r2SCAN meta-GGA run on BaLaNbO5 in #2 finished: volumetric mass density = 6.27 g/cm3, formation energy with respect to competing phases = 27 meV/atom, cohesive energy (E_coh) = 6.67 eV per atom
r2SCAN meta-GGA run on F4HgZn in #13 finished: net spin moment = 0.00 μ_B/atom
r2SCAN meta-GGA run on Ba4CoFeN4 in #62 finished: computed band gap = 0.13 eV
r2SCAN+rVV10 run on F6InSiTl in #156 finished: net spin moment = 0.00 μ_B/atom
r2SCAN meta-GGA run on Ge6Ni in #164 finished: cell volume per atom = 20.4 Å3/atom
r2SCAN+rVV10 run on MoSe6V2 in #194 finished: computed lowest direct bandgap = 0.43 eV
r2SCAN+U run on Co6Li4O22Rb3TlW4 in #1 finished: volumetric mass density = 4.93 g/cm3, formation energy with respect to competing phases = 57 meV/atom
r2SCAN+U run on CuLa2MnO6 in #2 finished: modulus of elasticity in shear = 67 GPa, E = 176 GPa
r2SCAN+rVV10 run on Hf3O5(O2) in P21/m finished: volumetric mass density = 9.59 g/cm3, formation energy with respect to competing phases = 123 meV/atom, cohesive energy (E_coh) = 7.36 eV per atom
r2SCAN meta-GGA run on Mo3N4 in #63 finished: volumetric mass density = 7.63 g/cm3, cohesive energy (E_coh) = 5.68 eV per atom, total density of states (TDOS) at E_F = 0.181 per eV per atom
r2SCAN meta-GGA run on F2HLi6N6Tc3 in #193 finished: net spin moment = 0.00 μ_B/atom
r2SCAN meta-GGA run on AuCsHg in #14 finished: computed lowest direct bandgap = 0.69 eV
r2SCAN meta-GGA run on Zn3Fe2GeS8 in Aem2 finished: net spin moment = 0.00 μ_B/atom
r2SCAN+rVV10 run on MgZrTe3 in C2/m finished: net spin moment = 0.00 μ_B/atom
r2SCAN meta-GGA run on Hf2HgO6Sr in #63 finished: bulk modulus B_0 = 179 GPa
r2SCAN meta-GGA run on Sn2Ti in #139 finished: cell volume per atom = 22.8 Å3/atom
r2SCAN meta-GGA run on C2In4Ni in #11 finished: cell volume per atom = 18.8 Å3/atom
r2SCAN meta-GGA run on Fe3MnTa2 in #166 finished: modulus of elasticity in shear = 116 GPa, E = 289 GPa
r2SCAN meta-GGA run on antimony dioxide (SbO2) in #160, (0001) surface (remark: may be polar) finished: surface energy γ = 0.52 J m⁻²
HSE06 hybrid DFT run on AlGaMnTe4 in #2 finished: computed lowest direct bandgap = 1.06 eV
r2SCAN meta-GGA run on Co6InN3 in #63 (remark: the magnetic order is undecided) finished: net spin moment = 1.01 μ_B/atom
r2SCAN meta-GGA run on dimanganese phosphide (Mn2P) in #225, (111) surface finished: work function = 3.10 eV
r2SCAN+rVV10 run on Hf2Te5 in #11 finished: volumetric mass density = 7.76 g/cm3, formation energy with respect to competing phases = 16 meV/atom, cohesive energy (E_coh) = 4.53 eV per atom, total density of states (TDOS) at E_F = 0.08 per eV per atom
r2SCAN+rVV10 run on Fe2HfSe4 in #12 finished: computed band gap = 0.00 eV
r2SCAN+U run on Li10MnO6 in Pnma finished: cell volume per atom = 8.8 Å3/atom
r2SCAN meta-GGA run on Ce3EuErN5 in P21/m finished: E_form = -1.68 eV per atom
r2SCAN+U run on MnO5V4 in #166 finished: largest atom-resolved magnetic moment = 4.23 μ_B, spontaneous magnetization = 0.00 T, min(E_non-FM) − E_FM = -251 meV per magnetic atom
r2SCAN meta-GGA run on CoSi in Pnma finished: cell volume per atom = 11.5 Å3/atom
derived from evGW0 from r2SCAN and from G0W0 from r2SCAN run on Hf2N2Se in #71 finished: E_g(evGW0) − E_g(G0W0) = 0.12 eV
r2SCAN meta-GGA run on Ag2InScTe4(102) slab in #82 finished: surface energy γ = 0.30 J m⁻²
r2SCAN meta-GGA run on Si3TiW4 in #140 finished: bulk modulus B_0 = 261 GPa
r2SCAN+rVV10 run on AuBi4NiSn2 in #156 finished: cell volume per atom = 27.1 Å3/atom